Within DFT-r2SCAN, interstitial H near the interface of amorphous Al2O3 on β-Ga2O3(-201) (host a-Al2O3, depth from interface 2: 1.1 Å, bonded neighbors: 1 O at q = +1, 1 Ga at q = -1) (remark: one site in one model; the same calculation in HSE06 missed its lab check) is found to have a (+1/-1) charge transition level above the VBM of β-Ga2O3 of 3.00 eV.